antiperovskite Lu3InN (Pm-3m, cubic) by r2SCAN => electrical resistivity at 300 K 22.9 μΩ cm
tetragonal AgAlSi2As4 (I-4, tetragonal), temperature: 300, grain: 50, mass of: Ag, mass: 300.0 by Boltzmann equation in the hybrid HSE06, with Ag's mass set to 300 => average lattice thermal conductivity at 300 K from the Boltzmann transport equation (HSE06, mass of one element changed) 8.76 W m⁻¹ K⁻¹, maximum directional κ_lat at T = 300 K from the phonon BTE with HSE06 force constants and an artificial mass for one element 9.17 W m⁻¹ K⁻¹, smallest principal value of the HSE06 BTE lattice thermal conductivity tensor at 300 K with the mass of one element artificially altered 7.94 W m⁻¹ K⁻¹, lattice thermal conductivity anisotropy ratio κ_max/κ_min at 300 K (BTE, HSE06, one element's mass changed) 1.16, average κL without isotope scattering at 300 K (HSE06 BTE, one element's mass modified) 8.83 W m⁻¹ K⁻¹, average fractional linewidth Γ/ω at T = 300 K from the HSE06 phonon BTE with a fictitious mass for one atomic species 0.74 %
AlSnPO6 (P312) by r2SCAN => total (electronic + ionic) dielectric constant 11.6
Hf2TiNbN4 (P4/mmm) by r2SCAN => mass density 10.50 g cm⁻³, cohesive energy 7.07 eV atom⁻¹, DOS(EF) 0.379 per eV per atom
orthorhombic La3Ni (Pnma, orthorhombic) by isotropic Eliashberg theory in r2SCAN => superconducting critical temperature Tc (isotropic Migdal–Eliashberg, r2SCAN) 3.9 K
orthorhombic TiNi4H (Cmmm, orthorhombic) by r2SCAN => mass density 8.11 g cm⁻³, energy relative to competing phases 15 meV atom⁻¹, cohesive energy 4.57 eV atom⁻¹, DOS(EF) 0.20 per eV per atom
Hf3ZrB4 (Pmm2) by r2SCAN => formation energy from the elements -0.78 eV atom⁻¹
pyrite-type ZnSe2 by HSE06 => theoretical E_gap 1.67 eV
triclinic MgMo2S4 (P-1, triclinic) by HSE06 => theoretical minimum vertical gap between the valence and conduction bands 1.38 eV, mass density 4.78 g cm⁻³, energy relative to competing phases 45 meV atom⁻¹
triclinic Na2SbAsSeS3 (P1, triclinic) by HSE06 => theoretical minimum vertical gap between the valence and conduction bands 1.65 eV
cubic Mg3SiN (100) (Pm-3m, cubic) by PBEsol => surface energy γ 0.97 J m⁻²
FeAl3 (P42/mnm) by Boltzmann equation in the hybrid HSE06 => relative coherence contribution to the lattice thermal conductivity at 300 K (BTE, HSE06) 3.73 %, lattice thermal conductivity anisotropy ratio κ_max/κ_min at 300 K (BTE, HSE06) 1.23, κL along the lowest-κ direction at 300 K (HSE06, BTE) 8.96 W m⁻¹ K⁻¹, HSE06-BTE average phonon linewidth normalized by frequency at 300 K 0.98 %, average κL at 300 K (HSE06, BTE) 10.36 W m⁻¹ K⁻¹, κl,avg (HSE06, T = 300 K, grain size 50 nm) 5.4 W m⁻¹ K⁻¹ [expt.: FeAl3 (C2/m): thermal conductivity = 7.95 W/(m K) (thin reaction layer between steel and cast Al)]
rhombohedral Sc3B4S (0001) (R-3m, rhombohedral) by r2SCAN => work function Φ 5.37 eV
monoclinic Na2AlNbO5 (Cc, monoclinic) by r2SCAN => total magnetic moment per atom 0.00 μB per atom
CsPt9CuSiAs2 (Amm2) by r2SCAN => electrical resistivity at 300 K 34.7 μΩ cm
CaTm5MgS8 (Immm), wavelength: 555, thickness: 200 by PBEsol => lowest plasma energy ħω_p over all polarisations 4.24 eV, ωp,mid/ωp,max (principal values) 0.99, transparency bandwidth above the lowest plasmon energy 0.00 eV, spectral reflectance at 555 nm 10 %, plasmonic figure of merit −ε′/ε″ at 555 nm 0.00, L* 38
orthorhombic Ba2PbTi4SnO12 (Pmm2, orthorhombic) by MPB, on r2SCAN with the gap of HSE06 => minimum waveguide pitch (two guides, λ = 532 nm) 622 nm
BeTe (F-43m) by G0W0@r2SCAN, before the exciton => theoretical fundamental gap from G0W0 without electron–hole interaction 3.26 eV
triclinic NaMoO2 (P-1, triclinic), temperature: 900, bands: hse06, carriers: electrons, doping: 19 by AMSET without the carriers' screening of phonons (r2SCAN's bands fitted to HSE06's, with spin-orbit coupling) => AMSET thermopower at n = 10¹⁹ cm⁻³ and T = 900 K -600 μV K⁻¹, peak n-type thermoelectric power factor S²σ at 900 K from AMSET 12.4 μW/(cm K²), peak n-type thermoelectric power factor S²σ at 900 K along the most favorable axis, from AMSET 30.7 μW/(cm K²), n-type power factor anisotropy at 900 K (AMSET, best-axis peak over worst-axis value at the same doping) 191.6, maximum n-type thermoelectric figure of merit at 900 K for an assumed κL 0.88
tetragonal InOBr (I4/m, tetragonal) by r2SCAN+rVV10 => cell volume per atom 20.5 Å3/atom
orthorhombic YMoB4 (Pbam, orthorhombic) by r2SCAN+rVV10 => bulk modulus B 224 GPa
tetragonal Pd3SeS2 (P42/mmc, tetragonal) by r2SCAN+rVV10 => total magnetic moment per atom 0.00 μB per atom
cubic Ag3Ge5P6 (I-43m, cubic) by r2SCAN+rVV10 => formation energy from the elements -0.05 eV atom⁻¹
TiVC2 (R-3m), (10-14) surface by r2SCAN => surface energy γ 1.52 J m⁻²
Nb5SiSb2 (Cmcm) by r2SCAN+rVV10 => theoretical E_gap 0.00 eV
rhombohedral MgNiO3 (R-3, rhombohedral) by r2SCAN+U+rVV10 => G 103 GPa, E 263 GPa
monoclinic Rb2NaTlZn6O8 (P21, monoclinic) by r2SCAN => total magnetic moment per atom 0.00 μB per atom
trigonal Co4Cr2O9 (P-3c1, trigonal) by r2SCAN => mass density 6.08 g cm⁻³, energy relative to competing phases 24 meV atom⁻¹, cohesive energy 5.11 eV atom⁻¹
Cu3Si (P63/mmc) by r2SCAN => fraction of the positive contribution to thermal expansion canceled by modes with negative Grüneisen parameters at 300 K (r2SCAN) 0.00 %, αV/3 at 300 K (r2SCAN, full QHA) 18.8 ppm/°C [expt.: Cu3Si (phase not stated): linear thermal expansion coefficient = 14.6 10⁻⁶/K]
tetragonal BeGa2O4 (I-42d, tetragonal) by a learned potential, at 300 K with vibrations, on a structure that the potential relaxed and DFT didn't => V(300 K) from an ML potential including phonons 10.04 Å3/atom
tetragonal Ac4AsS3 (I4/mmm, tetragonal) by r2SCAN => lowest plasma energy ħω_p over all polarisations 4.91 eV, ωp,mid/ωp,max (principal values) 1, α_sol (flat surface) 43 %, visible light transmittance of a film 200 nm thick 8 %, plasmonic figure of merit −ε′/ε″ at 555 nm 0.00, spectral reflectance at 555 nm 6 %
rhombohedral Ti6B2C3O2 (R-3m, rhombohedral) by r2SCAN => electrical resistivity at 300 K 19.2 μΩ cm